[r2SCAN+rVV10] rutile-phase TiO₂ containing 2 La in place of Ti and 1 vacant O site per 12 formula units, lowest-energy arrangement identified, zero stress, space group P1, ideal rutile cell setting with a ≤ b (remark: this method missed its lab check; the rutile cell is probably only metastable; the rutile cell is partly reconstructed; the rutile cell can't hold a distortion that may lower it; the cell is polar, so this may be a frozen ferroelectric's response; undoped rutile TiO2 comes out much too soft): soft-mode frequency along the a axis = 108 cm^-1, soft-mode frequency along the b axis = 68 cm^-1, soft-mode wavenumber along c = 74 cm^-1, fractional soft-mode contribution to ε_ion along a = 0.17, soft-mode fraction of the ionic dielectric tensor component ε_ion,bb = 0.11, fractional soft-mode contribution to ε_ion along c = 0.13
[r2SCAN+rVV10] anatase polymorph of TiO₂ with 1 O-site vacancy and substitution of 2 Ti by Y per 8 formula units, space group P1, fully optimized lattice, most stable atomic arrangement found, axes referred to ideal anatase with a ≤ b (remark: this method missed its lab check; the anatase cell is probably only metastable; the anatase cell is partly reconstructed): soft-mode frequency along the a axis = 427 cm^-1, soft-mode frequency along the b axis = 128 cm^-1, soft-mode wavenumber along c = 254 cm^-1, fractional soft-mode contribution to ε_ion along a = 0.08, soft-mode fraction of the ionic dielectric tensor component ε_ion,bb = 0.24, fractional soft-mode contribution to ε_ion along c = 0.09
[LDA] anatase polymorph of TiO₂ with 1 O-site vacancy and substitution of 2 Ti by Y per 16 formula units, stress-free Pm cell, most stable ordering found, in the frame of the ideal anatase cell with a ≤ b (remark: the same calculation in r2SCAN+rVV10 missed its lab check; the anatase cell is probably only metastable; functionals disagree on whether it's polar; the cell is polar, so this may be a frozen ferroelectric's response): soft-mode frequency along the a axis = 34 cm^-1, soft-mode frequency along the b axis = 104 cm^-1, soft-mode wavenumber along c = 316 cm^-1, fractional soft-mode contribution to ε_ion along a = 0.62, soft-mode fraction of the ionic dielectric tensor component ε_ion,bb = 0.10, fractional soft-mode contribution to ε_ion along c = 0.11
[r2SCAN+rVV10] perovskite SrTiO₃:Zr (1 Zr_Ti per 4 f.u.), (111)-oriented film under +2% biaxial strain, space group P1, pseudocubic axes with a ≤ b ≤ c (remark: this method missed its lab check; for one orientation of the dopants; the cell is polar, so this may be a frozen ferroelectric's response; r2SCAN+rVV10 missed a lab check of how strain shifts anatase's soft mode; omits the quantum motion that keeps real SrTiO3 non-polar): soft-mode frequency along the a axis = 48 cm^-1, soft-mode frequency along the b axis = 135 cm^-1, soft-mode wavenumber along c = 147 cm^-1, fractional soft-mode contribution to ε_ion along a = 0.18, soft-mode fraction of the ionic dielectric tensor component ε_ion,bb = 0.12, fractional soft-mode contribution to ε_ion along c = 0.21
[LDA] perovskite SrTiO₃:Hf (1 Hf_Ti per 4 f.u.), stress-free, space group P1, pseudocubic axes a ≤ b ≤ c (remark: the same calculation in r2SCAN+rVV10 missed its lab check; the cell is polar, so this may be a frozen ferroelectric's response; its symmetry isn't settled; omits the quantum motion that keeps real SrTiO3 non-polar): soft-mode frequency along the a axis = 28 cm^-1, soft-mode frequency along the b axis = 71 cm^-1, soft-mode wavenumber along c = 38 cm^-1, fractional soft-mode contribution to ε_ion along a = 0.15, soft-mode fraction of the ionic dielectric tensor component ε_ion,bb = 0.17, fractional soft-mode contribution to ε_ion along c = 0.12
[r2SCAN+rVV10] TiO₂ in the anatase structure, (100) film at -2% biaxial strain, space group Imma, the ideal anatase cell's axes (remark: this method missed its lab check; r2SCAN+rVV10 missed a lab check of how strain shifts anatase's soft mode): soft-mode frequency along the a axis = 196 cm^-1, soft-mode frequency along the b axis = 282 cm^-1, soft-mode wavenumber along c = 363 cm^-1, fractional soft-mode contribution to ε_ion along a = 0.88, soft-mode fraction of the ionic dielectric tensor component ε_ion,bb = 0.67, fractional soft-mode contribution to ε_ion along c = 0.99
[LDA] rutile-phase TiO₂, C2 film, (100) orientation, epitaxially clamped to MoO₂, axes of the rutile aristotype (remark: the same calculation in r2SCAN+rVV10 missed its lab check; one mode may be slightly unstable; r2SCAN+rVV10 missed a lab check of how strain shifts anatase's soft mode; undoped rutile TiO2 comes out much too soft): soft-mode frequency along the a axis = 159 cm^-1, soft-mode frequency along the b axis = 126 cm^-1, soft-mode wavenumber along c = 170 cm^-1, fractional soft-mode contribution to ε_ion along a = 0.93, soft-mode fraction of the ionic dielectric tensor component ε_ion,bb = 0.28, fractional soft-mode contribution to ε_ion along c = 0.99
[LDA] Pb-doped Sr₃Ti₂O₇ (Ruddlesden-Popper phase, 1 Sr replaced per 2 formula units), stress-free, space group P1, the ideal Ruddlesden-Popper cell's axes a ≤ b (remark: the same calculation in r2SCAN+rVV10 missed its lab check; the cell is polar, so this may be a frozen ferroelectric's response): soft-mode frequency along the a axis = 98 cm^-1, soft-mode frequency along the b axis = 111 cm^-1, soft-mode wavenumber along c = 94 cm^-1, fractional soft-mode contribution to ε_ion along a = 0.17, soft-mode fraction of the ionic dielectric tensor component ε_ion,bb = 0.24, fractional soft-mode contribution to ε_ion along c = 0.14
[PBEsol] TiO₂ in the rutile structure with B on 1 of the Ti sites and F on 1 of the O sites in 8 formula units, lowest-energy arrangement identified, zero stress, space group P1, ideal rutile cell setting with a ≤ b (remark: the same calculation in r2SCAN+rVV10 missed its lab check; the cell is polar, so this may be a frozen ferroelectric's response; undoped rutile TiO2 comes out much too soft): soft-mode frequency along the a axis = 76 cm^-1, soft-mode frequency along the b axis = 65 cm^-1, soft-mode wavenumber along c = 138 cm^-1, fractional soft-mode contribution to ε_ion along a = 0.21, soft-mode fraction of the ionic dielectric tensor component ε_ion,bb = 0.12, fractional soft-mode contribution to ε_ion along c = 0.31
[LDA] anatase TiO2 with 2 In for Ti and 2 F for O in 8 formula units, lowest arrangement found, stress-free, space group P-421m, the ideal anatase cell's axes a ≤ b (remark: the same calculation in r2SCAN+rVV10 missed its lab check): soft-mode frequency along the a axis = 157 cm^-1, soft-mode frequency along the b axis = 157 cm^-1, soft-mode wavenumber along c = 174 cm^-1, fractional soft-mode contribution to ε_ion along a = 0.11, soft-mode fraction of the ionic dielectric tensor component ε_ion,bb = 0.11, fractional soft-mode contribution to ε_ion along c = 0.32
[r2SCAN+rVV10] Hf-doped Sr₄Ti₃O₁₀ (Ruddlesden-Popper phase, 1 Ti replaced per 2 formula units), C2/m symmetry, relaxed to zero stress, a ≤ b along the ideal RP parent axes (remark: this method missed its lab check): soft-mode frequency along the a axis = 79 cm^-1, soft-mode frequency along the b axis = 80 cm^-1, soft-mode wavenumber along c = 125 cm^-1, fractional soft-mode contribution to ε_ion along a = 0.18, soft-mode fraction of the ionic dielectric tensor component ε_ion,bb = 0.17, fractional soft-mode contribution to ε_ion along c = 0.11
[r2SCAN+rVV10] superlattice of alternating (001) layers of rock-salt MgO and CaO, alternating 3 and 1 cation layers, zero stress, space group P4/mmm, pseudocubic axes with a ≤ b (remark: this method missed its lab check): soft-mode frequency along the a axis = 250 cm^-1, soft-mode frequency along the b axis = 250 cm^-1, soft-mode wavenumber along c = 192 cm^-1, fractional soft-mode contribution to ε_ion along a = 0.89, soft-mode fraction of the ionic dielectric tensor component ε_ion,bb = 0.89, fractional soft-mode contribution to ε_ion along c = 0.65
[LDA] a (110) superlattice of rock-salt SrO and BaO, 1 and 1 cation planes in turn, stress-free, space group P4mm, pseudocubic axes a ≤ b (remark: the same calculation in r2SCAN+rVV10 missed its lab check; functionals disagree on how polar it is; the cell is polar, so this may be a frozen ferroelectric's response): soft-mode frequency along the a axis = 94 cm^-1, soft-mode frequency along the b axis = 94 cm^-1, soft-mode wavenumber along c = 188 cm^-1, fractional soft-mode contribution to ε_ion along a = 0.22, soft-mode fraction of the ionic dielectric tensor component ε_ion,bb = 0.22, fractional soft-mode contribution to ε_ion along c = 0.82
[r2SCAN+rVV10] anatase TiO2 with 4 Te for Ti in 8 formula units, one quasi-random cell, stress-free, space group P1, the ideal anatase cell's axes a ≤ b (remark: this method missed its lab check; the anatase cell is partly reconstructed; functionals give different forms of the anatase cell; the cell is polar, so this may be a frozen ferroelectric's response): soft-mode frequency along the a axis = 62 cm^-1, soft-mode frequency along the b axis = 105 cm^-1, soft-mode wavenumber along c = 62 cm^-1, fractional soft-mode contribution to ε_ion along a = 0.16, soft-mode fraction of the ionic dielectric tensor component ε_ion,bb = 0.15, fractional soft-mode contribution to ε_ion along c = 0.35
[PBEsol] rutile TiO2 with 2 Sc for Ti and 1 O vacancy in 8 formula units, lowest arrangement found, (101) film clamped to the lattice of RuO2, space group P1, the ideal rutile cell's axes (remark: the same calculation in r2SCAN+rVV10 missed its lab check; r2SCAN+rVV10 missed a lab check of how strain shifts anatase's soft mode; undoped rutile TiO2 comes out much too soft): soft-mode frequency along the a axis = 215 cm^-1, soft-mode frequency along the b axis = 215 cm^-1, soft-mode wavenumber along c = 267 cm^-1, fractional soft-mode contribution to ε_ion along a = 0.12, soft-mode fraction of the ionic dielectric tensor component ε_ion,bb = 0.12, fractional soft-mode contribution to ε_ion along c = 0.12
[LDA] superlattice of alternating (001) layers of rock-salt SrO and BaO, alternating 3 and 1 cation layers, zero stress, space group P4/mmm, pseudocubic axes with a ≤ b (remark: the same calculation in r2SCAN+rVV10 missed its lab check): soft-mode frequency along the a axis = 157 cm^-1, soft-mode frequency along the b axis = 157 cm^-1, soft-mode wavenumber along c = 27 cm^-1, fractional soft-mode contribution to ε_ion along a = 0.81, soft-mode fraction of the ionic dielectric tensor component ε_ion,bb = 0.81, fractional soft-mode contribution to ε_ion along c = 0.99